| crystal | system | method | remark | result |
|---|---|---|---|---|
| glassy InGaZnO4 | Ga atom (neighbours O at 1.85, 1.85, 1.87 and 1.87 Å; nearest metal Ga at 3.03 Å; 3.84 Å from the defect) at interstitial H (charge +1; as a hydroxyl; nearest metals Zn at 2.2 Å, Zn at 2.4 Å, In at 2.5 Å, Ga at 2.7 Å and Ga at 2.8 Å) | HSE06 on r2SCAN geometries | such values missed their lab check; a learned potential made the glass | ⁷¹Ga quadrupole coupling C_Q (eQV_zz/h) 15.1 MHz; asymmetry ηQ of the quadrupole coupling tensor 0.78 |
| a-InGaZnO (In:Ga:Zn = 4:2:3) | Ga atom (bonded to 5 O at 1.84 to 2.10 Å), quenched sample no. 1, free of defects | HSE06 on r2SCAN geometries | such values missed their lab check; a learned potential made the glass; the sign means little, as η is near 1 | ⁷¹Ga quadrupole coupling C_Q (eQV_zz/h) 8.6 MHz |
| a-InGaZnO (In:Ga:Zn = 1:1:4) | Ga atom (bonded to 5 O; 3.82 Å from the defect) at an O vacancy holding one H (charge -1; as H on metal; the missing O was bonded to 1 Ga and 2 Zn; nearest metals Zn at 1.6 Å, Zn at 1.7 Å, Zn at 2.1 Å, Zn at 2.2 Å and Zn at 3.3 Å) | DFT (r2SCAN) | such values missed their lab check; a learned potential made the glass; it may ionize in a larger cell; metals trap two of the electrons, and in HSE06 such forms are almost never as stable as charge +1; includes a lasting rearrangement of the glass | ⁷¹Ga quadrupole coupling C_Q (eQV_zz/h) 11.3 MHz; asymmetry ηQ of the quadrupole coupling tensor 0.52 |
| amorphous gallium-zinc oxide (1:1 Ga:Zn) | Ga atom (bonded to 4 O; 3.82 Å from the defect) at an O vacancy holding one H (charge -1; as H on metal; the missing O was bonded to 2 Ga and 2 Zn; nearest metals Zn at 1.9 Å, Ga at 2.1 Å, Ga at 2.1 Å, Zn at 2.2 Å and Zn at 3.2 Å) | LAK on r2SCAN geometries | such values missed their lab check; a learned potential made the glass; metals trap two of the electrons, and in HSE06 such forms are almost never as stable as charge +1 | ⁷¹Ga quadrupole coupling C_Q (eQV_zz/h) 6.5 MHz |